At the r2SCAN level, Cs₂MgTiSi₂ [P-4m2, #115] shows a bulk modulus B of 17 GPa.